First-principles data

## monoclinic TaVO5 [P2_1/c], electron transport
HSE06 hybrid DFT results
peak thermoelectric power factor per relaxation time at 300 K: 4.7 ×10¹⁰ W/(m K² s)

## Rb4SnO4 [P-1], holes
HSE06 + SOC results
remark: The holes are so heavy that they may hop rather than move in bands, which the calculation assumes
peak thermoelectric power factor per relaxation time at 600 K: 5.7 ×10¹⁰ W/(m K² s)
peak thermoelectric power factor per relaxation time at 900 K: 5.6 ×10¹⁰ W/(m K² s)

## monoclinic PZT 75/25 (Pb4Zr3TiO12) [Pm], hole transport
r2SCAN + SOC results
maximum power factor divided by relaxation time at 300 K with a Seebeck coefficient magnitude of at least 100 μV/K: 8.8 ×10¹⁰ W/(m K² s)

## hexagonal Al6(BO3)5F3 [P6_3/m], hole transport
HSE06 + SOC results
remark: The holes are so heavy that they may hop rather than move in bands, which the calculation assumes
peak thermoelectric power factor per relaxation time at 600 K: 13 ×10¹⁰ W/(m K² s)
peak thermoelectric power factor per relaxation time at 900 K: 13 ×10¹⁰ W/(m K² s)

## orthorhombic strontium zirconium oxide (SrZrO3) [Cmcm], hole transport
r2SCAN + SOC results
peak thermoelectric power factor per relaxation time at 900 K: 55 ×10¹⁰ W/(m K² s)

## hexagonal disodium diselenide (Na2Se2) [P6_3/mmc], hole transport
HSE06 + SOC results
maximum power factor divided by relaxation time at 300 K with a Seebeck coefficient magnitude of at least 100 μV/K: 9.9 ×10¹⁰ W/(m K² s)

## tetragonal Ba5Sb2OSe [P4/mmm], electron transport
HSE06 + SOC results
peak thermoelectric power factor per relaxation time at 300 K: 7.0 ×10¹⁰ W/(m K² s)
peak thermoelectric power factor per relaxation time at 600 K: 20 ×10¹⁰ W/(m K² s)
peak thermoelectric power factor per relaxation time at 900 K: 35 ×10¹⁰ W/(m K² s)

## tetragonal AgCuIn2Se4 [I-4], hole transport
HSE06 + SOC results
maximum power factor divided by relaxation time at 300 K with a Seebeck coefficient magnitude of at least 100 μV/K: 7.1 ×10¹⁰ W/(m K² s)

## tetragonal Bi3O2Se3 [I4/mmm], hole transport
r2SCAN + SOC results
remark: The undoped crystal's own electrons and holes change the coefficient by 10 μV/K or more up to 10¹⁹ per cm³ at 300 K, up to 10²⁰ at 600 K and up to 10²⁰ at 900 K, and the second set's often at heavier doping and lower temperature too. Those values, of which some even have their sign reversed, hang on the gap, and on giving electrons and holes the same relaxation time. r2SCAN usually makes a gap too narrow
maximum power factor divided by relaxation time at 300 K with a Seebeck coefficient magnitude of at least 100 μV/K: 15 ×10¹⁰ W/(m K² s)

## Ba3In2(PO4)4 [P21/c], holes
HSE06 + SOC results
remark: The holes are so heavy that they may hop rather than move in bands, which the calculation assumes
peak thermoelectric power factor per relaxation time at 300 K: 5.3 ×10¹⁰ W/(m K² s)
peak thermoelectric power factor per relaxation time at 600 K: 6.2 ×10¹⁰ W/(m K² s)
peak thermoelectric power factor per relaxation time at 900 K: 6.5 ×10¹⁰ W/(m K² s)

## Ti3GaC2 MAX phase, hole transport
HSE06 + SOC results
peak thermoelectric power factor per relaxation time at 300 K: 2.0 ×10¹⁰ W/(m K² s)
peak thermoelectric power factor per relaxation time at 600 K: 6.5 ×10¹⁰ W/(m K² s)
peak thermoelectric power factor per relaxation time at 900 K: 11 ×10¹⁰ W/(m K² s)

## monoclinic K3BP2 [C2/c], electron transport
HSE06 + SOC results
peak thermoelectric power factor per relaxation time at 900 K: 49 ×10¹⁰ W/(m K² s)

## triclinic strontium lithium aluminum nitride (LiSrAl3N4) [P-1], electron transport
HSE06 + SOC results
peak thermoelectric power factor per relaxation time at 300 K: 7.8 ×10¹⁰ W/(m K² s)

## MgHfF6 [Fm-3m], electrons
HSE06 + SOC results
peak thermoelectric power factor per relaxation time at 300 K: 3.2 ×10¹⁰ W/(m K² s)
peak thermoelectric power factor per relaxation time at 600 K: 9.1 ×10¹⁰ W/(m K² s)
peak thermoelectric power factor per relaxation time at 900 K: 16 ×10¹⁰ W/(m K² s)

## rhombohedral Ba3Bi2O8 [R-3m], hole transport
HSE06 + SOC results
peak thermoelectric power factor per relaxation time at 300 K: 7.8 ×10¹⁰ W/(m K² s)
peak thermoelectric power factor per relaxation time at 600 K: 20 ×10¹⁰ W/(m K² s)
peak thermoelectric power factor per relaxation time at 900 K: 26 ×10¹⁰ W/(m K² s)

## tetragonal potassium tetraperoxotantalate(V) (K3Ta(O2)4) [I-42m], electron transport
HSE06 + SOC results
maximum power factor divided by relaxation time at 300 K with a Seebeck coefficient magnitude of at least 100 μV/K: 7.2 ×10¹⁰ W/(m K² s)